compound  space group  system  functional  remark  result
an N vacancy with added 2 H near the interface of Si3N4 on Si(001)  -  3.7 Å into the amorphous Si3N4 from interface 1  HSE06  one site in one model; the passivant doesn't stay bonded at the defect; not checked against measurements  binding energy (positive if bound) relative to 2 separate atoms of interstitial H 4.3 Å into the amorphous Si3N4 (Fermi level at the VBM of Si) -0.54 eV; binding energy (positive if bound) relative to 2 separate atoms of interstitial H 4.3 Å into the amorphous Si3N4 (Fermi level at mid-gap of Si) 0.59 eV
amorphous Ga-Zn-O with Ga:Zn = 5:1  -  O atom (neighbours Ga at 1.81 Å (which has 4 O), Ga at 1.89 Å (5 O), Ga at 2.02 Å (5 O)), defect-free, quenched sample 1, 1 eV broadening, energy scale calibrated to ZnO's measured peak  r²SCAN with half a core hole  not checked against measurements; a learned potential made the glass  peak absorption cross section at the oxygen K edge (1st peak out of 3) 1.21 Mb; O K-edge XANES peak height (absolute cross section, 2nd of 3 peaks) 0.82 Mb; O K-edge absorption cross section at the 3rd of 3 peaks 0.57 Mb
Ge(GeH$_3$)(SiH$_3$)$_2$-H + H2O (aqueous Ge-H cleavage, SiGe cluster model)  -  3 further explicit waters, in pure water, direct path with no adduct  ωB97M-V/SMD//B3LYP-D4  this method missed its lab check  electronic energy ΔE of the prereaction complex referenced to the free reactants -23.5 kJ/mol; electronic energy of the transition state relative to the separated reactants (Ge-O forms, Ge-H breaks and H transfer) 162.4 kJ/mol; electronic energy of the exit-channel complex relative to the separated-reactant asymptote 9.2 kJ/mol
4H-silicon carbide  #186  O–Ga complex (O$_\text{i}$–Ga$_\text{Si}$), 4H polytype, charge 0, spin 1/2, on the quasi-cubic site of Si, about Cs symmetry, nucleus: Si with 4 C at 1.86 to 1.89 Å, 4.46 Å from the atom with the most spin, mean of 2 alike  r²SCAN on HSE06 geometries  -  ∫(ρ↑ − ρ↓) dV over the atom's Voronoi cell 0.008 electrons
α-cristobalite SiO2(101) with 4.9 single silanols per nm²  -  band of the rock of CH3 bonded to Si (the 3rd highest in wavenumber of 3 such; one mode per cell) at the reacting site before the step O-SiMe3* + GaMe3 → O-GaMe2* + SiMe4 (earlier: SiMe3(NMe2) binds at O-H and loses NMe2 as HNMe2), 1.6 nm² cell  rev-vdW-DF2  such values missed their lab check in r2SCAN+rVV10; less sure, as it couples to atoms that were held  harmonic frequency 659 cm^-1
monoclinic gallia  -  In–F complex (In$_\text{Ga}$–F$_\text{O}$), charge +1, on the Ga site with 6 O at 1.94 to 2.07 Å and the O site with 3 Ga at 1.84 to 1.94 Å, atom: F with 2 Ga at 1.93 to 2.19 Å and 1 In at 2.23 Å, part of the defect  PBEsol ΔSCF on r²SCAN geometries  such values missed their lab check, which had only other elements  F 1s XPS chemical shift vs. F on the O site (q = +1) 0.10 eV
Pd adatom at a close-packed Au(100) step  -  -  transition-state theory on RPBE with r²SCAN+rVV10's prefactor  the same calculation in r2SCAN+rVV10 missed its lab check on barriers  adatom jump rate per path on the terrace at 25 °C 0.46 s⁻¹; adatom jump rate per path on the terrace at 100 °C 170 s⁻¹; adatom jump rate per path on the terrace at 250 °C 150000 s⁻¹; adatom jump rate per path on the terrace at 400 °C 6.4e+06 s⁻¹
BN  F-43m  S on N's site next to Si on B's site, charge 0, atom: N with 2 B at 1.42 Å and 1 Si at 1.64 Å, 1.6 Å from the defect  HSE06 ΔSCF on r²SCAN geometries  such values missed their lab check  change in nitrogen 1s binding energy from its perfect-crystal value -2.93 eV
InGaZnO4 (R3m) with Sc on 11.1% of the Zn sites (1.4×10²¹ cm⁻³)  -  crystal with Ga and Zn in separate layers, periodic array of neutral dopants, at the undoped r2SCAN lattice, no spin-orbit coupling  LAK on r²SCAN geometries  the same calculation in HSE06 missed its lab check  Fermi energy referenced to the VBM 3.450 eV; increase in the optical absorption threshold energy 1.483 eV; electron conductivity effective mass 0.472 m0; unscreened free-carrier plasma energy 2.00 eV
amorphous In-Zn-O with In:Zn = 1:3  -  In atom (neighbours O at 2.14, 2.16, 2.19, 2.26, 2.32 and 2.37 Å; nearest metal Zn at 3.03 Å; 2.49 Å from the defect) at interstitial H (charge +1; as a hydroxyl; nearest metals Zn at 2.3 Å, In at 2.5 Å, In at 2.5 Å, In at 2.7 Å and In at 2.8 Å)  r²SCAN ΔSCF  not checked against measurements; a learned potential made the glass; without the cell's charged background, about 0.2 eV higher per unit of positive charge  ΔBE(In 3d) relative to the In mean in the defect-free film 0.40 eV
W$_5$Si$_3$ (pentatungsten trisilicide)  #140  W5Si3-type structure, in tension along [001], other stresses relaxed  r2SCAN  not checked against measurements; in r2SCAN an instability sets in before the peak  engineering tensile strain at peak stress 37.5 %
wurtzite gallium(III) nitride  #186  Li–B complex (Li$_\text{Ga}$–B$_\text{Ga}$), charge -1, spin 1/2, about C1 symmetry, nucleus: Ga with 4 N at 1.92 to 2.02 Å, 2.02 Å from the atom with the most spin  DD-PBE0 on HSE06 geometries  -  ⁶⁹Ga quadrupole coupling constant 19.7 MHz; ∫(ρ↑ − ρ↓) dV over the atom's Voronoi cell -0.005 electrons